{"compound": "a-InGaO (In:Ga = 2:1)", "system": "O atom (bonded to 2 In and 1 Ga; 3.83 Å from the defect) at interstitial H (charge +1; as a hydroxyl; nearest metals Ga at 2.5 Å, In at 2.7 Å, In at 2.8 Å, Ga at 3.1 Å and In at 3.1 Å)", "method": "HSE06 on r2SCAN geometries", "remark": "such values missed their lab check; a learned potential made the glass; includes a lasting rearrangement of the glass", "¹⁷O quadrupolar coupling constant C_Q [MHz]": 4.78}
{"compound": "a-InGaO (In:Ga = 1:2)", "system": "O atom (bonded to 1 In and 2 Ga; 2.51 Å from the defect) at interstitial H (charge -1; as H on metal; nearest metals Ga at 1.6 Å, Ga at 2.0 Å, Ga at 2.9 Å, Ga at 3.0 Å and In at 3.1 Å)", "method": "LAK on r2SCAN geometries", "remark": "such values missed their lab check; a learned potential made the glass; usually not the lowest form at this charge", "¹⁷O quadrupolar coupling constant C_Q [MHz]": 4.98}
{"compound": "amorphous In-Ga oxide (In:Ga = 3:1)", "system": "O atom (bonded to 3 In at 2.00 to 2.22 Å), defect-free, quenched sample 5", "method": "LAK on r2SCAN geometries", "remark": "such values missed their lab check; a learned potential made the glass", "¹⁷O quadrupolar coupling constant C_Q [MHz]": 4.62}
{"compound": "a-InZnO (In:Zn = 1:3)", "system": "O atom (bonded to 3 In; 3.41 Å from the defect) at an O vacancy holding one H (charge -1; as H on metal; the missing O was bonded to 3 In and 1 Zn; nearest metals In at 1.6 Å, In at 2.0 Å, Zn at 2.3 Å, In at 2.7 Å and In at 3.6 Å)", "method": "LAK on r2SCAN geometries", "remark": "such values missed their lab check; a learned potential made the glass; it may ionize in a larger cell; metals trap two of the electrons, and in HSE06 such forms are almost never as stable as charge +1", "¹⁷O quadrupolar coupling constant C_Q [MHz]": 4.20}
{"compound": "a-GaZnO (Ga:Zn = 2:1)", "system": "O atom (bonded to 2 Ga and 1 Zn; 2.69 Å from the defect) at an O vacancy holding two H (charge 0; as two H on metals; the missing O was bonded to 2 Ga and 2 Zn; nearest metals Ga at 2.2 Å, Ga at 2.4 Å, Zn at 2.5 Å, Zn at 2.6 Å and Ga at 3.6 Å)", "method": "LAK on r2SCAN geometries", "remark": "such values missed their lab check; a learned potential made the glass", "¹⁷O quadrupolar coupling constant C_Q [MHz]": 5.19}
{"compound": "a-In–Ga–Zn–O with cation ratio In:Ga:Zn = 2:1:3", "system": "O atom (neighbours Ga at 1.84 Å (which has 4 O), Zn at 2.01 Å (3 O), Zn at 2.07 Å (4 O), In at 2.23 Å (6 O); 2.29 Å from the defect) at an O vacancy (charge +2; the missing O was bonded to 1 Ga and 2 Zn; nearest metals Zn at 2.0 Å, Ga at 2.4 Å, Zn at 2.7 Å, Zn at 2.8 Å and Ga at 3.3 Å)", "method": "LAK on r2SCAN geometries", "remark": "such values missed their lab check; a learned potential made the glass; includes a lasting rearrangement of the glass", "¹⁷O quadrupolar coupling constant C_Q [MHz]": -2.45, "quadrupolar asymmetry parameter η_Q": 0.33}
{"compound": "a-In–Ga–Zn–O with cation ratio In:Ga:Zn = 3:2:1", "system": "O atom (bonded to 1 In and 3 Zn at 1.93 to 2.08 Å), defect-free, quenched sample 3", "method": "LAK on r2SCAN geometries", "remark": "such values missed their lab check; a learned potential made the glass; the sign means little, as η is near 1", "¹⁷O quadrupolar coupling constant C_Q [MHz]": -2.43}
{"compound": "a-GaZnO (Ga:Zn = 1:5)", "system": "O atom (bonded to 4 Zn at 1.93 to 2.03 Å), defect-free, quenched sample 3", "method": "r2SCAN with semicore states", "remark": "such values missed their lab check; a learned potential made the glass", "¹⁷O quadrupolar coupling constant C_Q [MHz]": -1.96}
{"compound": "a-InGaO (In:Ga = 1:1)", "system": "O atom (bonded to 3 Ga; 3.07 Å from the defect) at an O vacancy (charge +2; the missing O was bonded to 3 Ga; nearest metals Ga at 2.2 Å, Ga at 2.2 Å, Ga at 2.8 Å, Ga at 2.9 Å and Ga at 3.5 Å)", "method": "HSE06 on r2SCAN geometries", "remark": "such values missed their lab check; a learned potential made the glass", "¹⁷O quadrupolar coupling constant C_Q [MHz]": 6.48}
{"compound": "a-InZnO (In:Zn = 1:5)", "system": "O atom (bonded to 4 Zn at 1.97 to 2.00 Å), defect-free, quenched sample 5", "method": "LAK on r2SCAN geometries", "remark": "such values missed their lab check; a learned potential made the glass; the sign means little, as η is near 1", "¹⁷O quadrupolar coupling constant C_Q [MHz]": 2.05}
{"compound": "amorphous In-Ga-Zn oxide (In:Ga:Zn = 2:1:2)", "system": "O atom (bonded to 2 Ga and 1 Zn; 3.17 Å from the defect) at interstitial H (charge -1; as H on metal; nearest metals Zn at 1.7 Å, Ga at 2.0 Å, Zn at 2.0 Å, Ga at 3.1 Å and Zn at 3.2 Å)", "method": "LAK on r2SCAN geometries", "remark": "such values missed their lab check; a learned potential made the glass; usually not the lowest form at this charge", "¹⁷O quadrupolar coupling constant C_Q [MHz]": 4.55}
{"compound": "a-GaZnO (Ga:Zn = 5:1)", "system": "O atom (bonded to 2 Ga and 1 Zn at 1.82 to 1.98 Å), defect-free, quenched sample 7", "method": "LAK on r2SCAN geometries", "remark": "such values missed their lab check; a learned potential made the glass", "¹⁷O quadrupolar coupling constant C_Q [MHz]": 5.16}
{"compound": "amorphous In-Ga-Zn oxide (In:Ga:Zn = 5:1:6)", "system": "O atom (bonded to 2 In and 2 Zn; 3.17 Å from the defect) at an O vacancy (charge 0; the missing O was bonded to 3 In and 1 Zn; nearest metals Zn at 1.6 Å, In at 2.1 Å, In at 2.3 Å, In at 2.8 Å and In at 2.9 Å)", "method": "r2SCAN meta-GGA", "remark": "such values missed their lab check; a learned potential made the glass", "¹⁷O quadrupolar coupling constant C_Q [MHz]": 2.14, "quadrupolar asymmetry parameter η_Q": 0.57}
{"compound": "a-In–Ga–Zn–O with cation ratio In:Ga:Zn = 2:3:1", "system": "O atom (bonded to 2 In and 2 Zn; 2.46 Å from the defect) at interstitial H (charge -1; as H on metal; nearest metals Zn at 1.7 Å, Ga at 2.0 Å, In at 2.2 Å, In at 2.3 Å and Zn at 2.9 Å)", "method": "r2SCAN meta-GGA", "remark": "such values missed their lab check; a learned potential made the glass; usually not the lowest form at this charge", "¹⁷O quadrupolar coupling constant C_Q [MHz]": 1.67, "quadrupolar asymmetry parameter η_Q": 0.22}
{"compound": "a-In–Ga–Zn–O with cation ratio In:Ga:Zn = 1:4:1", "system": "O atom (bonded to 2 Ga and 1 Zn; 3.90 Å from the defect) at an O vacancy holding one H (charge -1; as H on metal; the missing O was bonded to 1 In, 1 Ga and 1 Zn; nearest metals Ga at 1.7 Å, In at 2.0 Å, Zn at 2.2 Å, Ga at 3.2 Å and Ga at 3.7 Å)", "method": "HSE06 on r2SCAN geometries", "remark": "such values missed their lab check; a learned potential made the glass; metals trap two of the electrons, and in HSE06 such forms are almost never as stable as charge +1", "¹⁷O quadrupolar coupling constant C_Q [MHz]": 6.23}
{"compound": "a-InZnO (In:Zn = 2:1)", "system": "O atom (bonded to 3 In; 3.62 Å from the defect) at an O vacancy (charge +2; the missing O was bonded to 2 In and 1 Zn; nearest metals Zn at 1.5 Å, In at 2.1 Å, Zn at 2.7 Å, In at 2.9 Å and Zn at 3.1 Å)", "method": "r2SCAN meta-GGA", "remark": "such values missed their lab check; a learned potential made the glass", "¹⁷O quadrupolar coupling constant C_Q [MHz]": 5.52, "quadrupolar asymmetry parameter η_Q": 0.75}
{"compound": "a-In–Ga–Zn–O with cation ratio In:Ga:Zn = 3:1:2", "system": "O atom (bonded to 1 In and 3 Zn; 2.98 Å from the defect) at an O vacancy with one H 3.6 Å away (charge -1; as H on metal; the missing O was bonded to 3 In and 1 Ga; the metals nearest to the vacant site are Zn at 1.5 Å, Ga at 1.6 Å, In at 2.5 Å, Zn at 2.8 Å and Zn at 3.5 Å)", "method": "LAK on r2SCAN geometries", "remark": "such values missed their lab check; a learned potential made the glass; it may ionize in a larger cell; metals trap two of the electrons, and in HSE06 such forms are almost never as stable as charge +1", "¹⁷O quadrupolar coupling constant C_Q [MHz]": 1.98}
{"compound": "amorphous In-Ga-Zn oxide (In:Ga:Zn = 5:1:3)", "system": "O atom (bonded to 3 In and 1 Zn; 3.22 Å from the defect) at interstitial H (charge -1; as a hydroxyl; nearest metals In at 2.5 Å, In at 2.6 Å, In at 2.6 Å, Ga at 2.7 Å and Zn at 3.0 Å)", "method": "LAK on r2SCAN geometries", "remark": "such values missed their lab check; a learned potential made the glass; it may ionize in a larger cell; metals trap two of the electrons, and in HSE06 such forms are almost never as stable as charge +1", "¹⁷O quadrupolar coupling constant C_Q [MHz]": 1.81}
{"compound": "a-InGaO (In:Ga = 1:5)", "system": "O atom (bonded to 3 Ga; 3.26 Å from the defect) at an O vacancy with two H 4.2 and 7.2 Å away (charge +2; as one H on metal and a hydroxyl; the missing O was bonded to 3 Ga; the metals nearest to the vacant site are Ga at 1.9 Å, Ga at 2.2 Å, Ga at 2.3 Å, Ga at 3.0 Å and Ga at 3.0 Å)", "method": "HSE06 on r2SCAN geometries", "remark": "such values missed their lab check; a learned potential made the glass", "¹⁷O quadrupolar coupling constant C_Q [MHz]": 5.37}
{"compound": "a-InGaZnO4 at a low density of 4.75 g/cm³", "system": "O atom (bonded to 1 In and 2 Ga; 3.39 Å from the defect) at an O vacancy (charge +2; the missing O was bonded to 3 In and 1 Ga; nearest metals In at 2.0 Å, In at 2.2 Å, Ga at 2.4 Å, In at 2.8 Å and Zn at 3.6 Å)", "method": "LAK on r2SCAN geometries", "remark": "such values missed their lab check; a learned potential made the glass; includes a lasting rearrangement of the glass", "¹⁷O quadrupolar coupling constant C_Q [MHz]": 4.69}
{"compound": "amorphous In-Ga-Zn oxide (In:Ga:Zn = 10:1:1)", "system": "O atom (bonded to 4 In at 2.11 to 2.31 Å), defect-free, quenched sample 6", "method": "r2SCAN with semicore states", "remark": "such values missed their lab check; a learned potential made the glass", "¹⁷O quadrupolar coupling constant C_Q [MHz]": -2.07}
{"compound": "a-In–Ga–Zn–O with cation ratio In:Ga:Zn = 1:3:2", "system": "O atom (bonded to 1 In and 2 Ga; 3.02 Å from the defect) at an O vacancy (charge 0; the missing O was bonded to 2 In and 2 Zn; nearest metals Zn at 1.4 Å, In at 1.8 Å, Zn at 2.3 Å, In at 3.1 Å and Zn at 3.2 Å)", "method": "LAK on r2SCAN geometries", "remark": "such values missed their lab check; a learned potential made the glass", "¹⁷O quadrupolar coupling constant C_Q [MHz]": 5.38}
{"compound": "In2O3 in the amorphous phase", "system": "O atom (neighbours In at 2.08 Å (which has 5 O), In at 2.16 Å (6 O), In at 2.20 Å (4 O), In at 2.24 Å (5 O); 2.52 Å from the defect) at interstitial H (charge -1; as H on metal; nearest metals In at 1.9 Å, In at 2.0 Å, In at 2.9 Å, In at 3.3 Å and In at 3.4 Å)", "method": "HSE06 on r2SCAN geometries", "remark": "such values missed their lab check; a learned potential made the glass; the structure isn't a minimum in HSE06; usually not the lowest form at this charge", "¹⁷O quadrupolar coupling constant C_Q [MHz]": 1.66, "quadrupolar asymmetry parameter η_Q": 0.49}
{"compound": "a-In–Ga–Zn–O with cation ratio In:Ga:Zn = 2:1:1", "system": "O atom (bonded to 2 In, 1 Ga and 1 Zn; 2.57 Å from the defect) at an O vacancy holding one H (charge -1; as H on metal; the missing O was bonded to 1 In, 1 Ga and 1 Zn; nearest metals Ga at 1.5 Å, In at 1.9 Å, Zn at 2.4 Å, Ga at 3.4 Å and Ga at 3.6 Å)", "method": "HSE06 on r2SCAN geometries", "remark": "such values missed their lab check; a learned potential made the glass; it may ionize in a larger cell; metals trap two of the electrons, and in HSE06 such forms are almost never as stable as charge +1", "¹⁷O quadrupolar coupling constant C_Q [MHz]": -2.51}